{"compound": "Zr2TiN2", "space_group": "C2/m", "method": "DFT-r2SCAN", "net magnetic moment [μB/atom]": 0.00}
{"compound": "TlInO2(OH)2", "space_group": "Pm", "method": "r²SCAN+rVV10", "net magnetic moment [μB/atom]": 0.00}
{"compound": "ordered K₀.₅Li₀.₅O", "space_group": "Cmme", "method": "r²SCANh", "net magnetic moment [μB/atom]": 0.00}
{"compound": "InAlNbTe₅", "space_group": "P1̄", "method": "r²SCAN+rVV10", "net magnetic moment [μB/atom]": 0.00}